1. low quartz (SiO2), F–Mg complex (FO–MgSi), charge -1, C1 symmetry, atom: the defect's F, with 1 Si and 1 Mg as neighbours: r²SCAN largest eigenvalue of the on-site force-constant matrix (all other atoms held fixed) 31.7 eV/Å², on-site force constant along the intermediate principal axis (all other atoms fixed) 5.53 eV/Å², self-force constant along the softest principal axis with the rest of the lattice frozen 3.59 eV/Å²
2. amorphous InGaZnO4 generated with a cooling rate of 270 K/ps, In atom (neighbours O at 2.06, 2.15, 2.15, 2.15 and 2.23 Å; nearest metal Zn at 3.01 Å; 2.72 Å from the defect) at interstitial H (charge 0; as H on metal; nearest metals Zn at 1.8 Å, In at 2.1 Å, In at 2.7 Å, Ga at 3.2 Å and In at 3.5 Å): r²SCAN (remark: a learned potential made the glass; the structure isn't a minimum in HSE06; this form is never the stable one in HSE06) atomic s spin population ρ_s in the PAW sphere -0.002 electrons, p-electron spin moment of the atom within its PAW sphere -0.003 electrons, spin-up minus spin-down d occupation in the atom's PAW sphere 0.000 electrons
3. HfO2 (space group P42/nmc), interstitial Ti: G0W0 from r²SCAN + r²SCAN relaxation energies (remark: a lower state may be missing; less sure for a partly filled d or f shell; the host's gap may be too narrow; not converged with the cell's size; not checked against measurements) (1+/0) defect level above the top of the valence band 4.80 eV
4. ruthenium (0001) surface with adsorbed CH3C, 1.02 nm² cell: optB88-vdW//rev-vdW-DF2 mean formation energy per adsorbate at 9.8 per nm², against CH4(g) and H2(g) 1.25 eV, mean formation energy per adsorbate at 10.8 per nm², against CH4(g) and H2(g) 1.48 eV, mean formation energy per adsorbate at 11.8 per nm², against CH4(g) and H2(g) 1.71 eV
5. Si(110):H, reaction SiH3CH3(g) + H* → SiH2CH3* + H2(g) (exchange with a surface group; the molecule's Si atom gives one of its own H atoms to the leaving group, and takes the surface's) at a surface Si atom, 1.25 nm² cell: r²SCAN+rVV10 surface-normal dipole of the simulation cell at the TS minus that of the surface before reaction (positive outwards) 0.09 e Å, change in outward dipole moment per cell from the pre-reaction to the post-reaction surface (any gaseous product removed) 0.09 e Å